Calculated properties

| Crystal | System | Theory | Remark | Initial-state chemical shift of the O 1s binding energy from its mean in the defect-free film [eV] | Initial-state chemical shift of the O 1s XPS binding energy from the same atom's defect-free value [eV] |
|---|---|---|---|---|---|
| low-density a-InGaZnO<sub>4</sub> model with ρ = 4.75 g·cm⁻³ | O atom (bonded to 1 In, 1 Ga and 1 Zn; 3.92 Å from the defect) (the higher in shift of 2 such) at interstitial H (charge +1; as a hydroxyl; nearest metals Zn at 2.5 Å, Ga at 2.6 Å, Zn at 2.6 Å, In at 2.6 Å and In at 2.8 Å) | DFT-r2SCAN | not checked against measurements; a learned potential made the glass; without the cell's charged background, about 0.2 eV higher per unit of positive charge; with the core hole its sign may differ | -0.12 | -0.02 |